Simulation summary

| Crystal | Symmetry | Case | Functional | Remark | Result |
|---|---|---|---|---|---|
| TiRhCoAl | P4mm | - | GGA-PBEsol | without LO-TO splitting | highest phonon wavenumber at q = 0 (without LO–TO splitting) 400 1/cm |
| ordered Mg0.8Zn0.2O(100) surface | C2/m | 8.6 Å film | MACE-MPA-0+D3(BJ) (machine-learned potential) | - | specific surface energy 3.25 J/m² |
| BiSbI2Br4 | - | free-standing 2D crystal | GGA-PBEsol | doubtful: the cell and its end members may not have kept one structure | mixing enthalpy ΔH_mix with respect to BiSbI6 and BiSbBr6 in the same 2D structure 1.829 meV atom⁻¹ |
| ordered Co2Hf0.5Zr0.5Si2(010) surface | C2/m | 7.4 Å film | GGA-PBEsol | - | near-Fermi-level density of states (DOS, window half-width ≈ 0.2 eV) 1.020 states/eV per atom |
| Ge4BiSb3Te10 | Pm | - | optB88-vdW | doubtful: the gap is so narrow that the bands may be crossed or inverted | calculated band gap E_g 0.07 eV |
| Mg2AsI(11-20) surface | R3m | 8.8 Å film | PBE+D3(BJ) | - | ionization potential 5.24 eV |
| HfNbO4 | P21/c | - | MACE-MPA-0 (machine-learned potential) | - | average volume per atom 12.5 Å³ per atom |
| MgRuO3 | R3c | - | DFT-LDA | doubtful: it includes the strain energy of another functional's geometry | ΔE_f -1.98 eV/atom |
| YNbO4(001) surface | P2/c | 5.3 Å film | GGA-PBEsol | - | ionization potential 7.27 eV |
| WReCo2P2(100) surface | Pmn21 | 7.6 Å film | GGA-PBEsol | - | calculated band gap E_g 0.00 eV |
| Co2GaAs(001) surface | P21 | 14.2 Å film | GGA-PBE | - | specific surface energy 1.09 J/m² |
| Li7Mg | Im-3m | - | MEAM (force field) | - | Poisson's ratio (Hill) 0.331 |